Calculated properties

- tetragonal Ti3FeRh2 (101) surface (space group P4/mmm, #123), 11.2 Å slab: PBEsol WF 3.66 eV
- orthorhombic ordered In0.2Al0.8P0.8As0.2 (100) surface (space group Imm2, #44), 7.9 Å slab: r²SCAN electron affinity 4.14 eV
- RhAlCl6, Co on the Rh site in a sheet, 1 out of 4: r2SCAN+rVV10 ionisation energy 7.27 eV
- monoclinic Li2GeZrSe4 (space group P2/m, #10), P on the Se site (next to 2 Ge, 3 Li and 1 Zr), x_P = 6.25%: PBEsol theoretical ε(lowest unoccupied) − ε(highest occupied) 0.000 eV